Calculations on the (010) face of monoclinic CuBSSe (Cc) (t$_{film}$ = 7.2 Å) with PBEsol+D3(BJ) yield an electron affinity of 3.9 eV.
With r²SCAN, we obtain for orthorhombic Fe$_3$B$_4$ (Immm) a density of states within about 0.4 eV of the Fermi level of 0.417 states/eV per atom, a spin polarisation near the Fermi level of -31.84 % and a largest spin moment on one atom of 1.842 μB.
With LDA, we obtain for substitutional Ag on the Al site (AgAl) in γ-TiAl (P4/mmm) (1 out of 16) a density of states within about 0.4 eV of the Fermi level of 0.935 states/eV per atom.
Calculations on substitutional Fe on the Cu site (FeCu) (site 2 of 2) in hexagonal Y$_2$Cu$_2$Te (P-6m2) (1 out of 12) with GAM (remark: doubtful: the run may have ended in a false, metastable or unconverged electronic or spin state) yield a density of states within about 0.4 eV of the Fermi level of 0.729 states/eV per atom, a net spin moment of the cell of 0.001 μB and a largest spin moment on one atom of 0.002 μB.
With HSE, we obtain for tetragonal BaCu$_2$P$_2$ (P4/nmm) a density of states within about 0.2 eV of the Fermi level of 0.321 states/eV per atom.
With SOGGA, we obtain for a neutral C interstitial in Mn6N (C2/m) (28-atom cell) a density of states within about 0.4 eV of the Fermi level of 1.163 states/eV per atom.
With GGA-PBEsol, we obtain for tetragonal Nb$_6$MoRu (I4/mmm) a density of states within about 0.4 eV of the Fermi level of 0.712 states/eV per atom.
Calculations on a 2D sheet of monoclinic ordered Hf$_{0.75}$Ti$_{0.25}$SSe (Cm) (2 layers thick) with MVS yield a hole mass (harmonic mean over directions) of 0.214 m_e.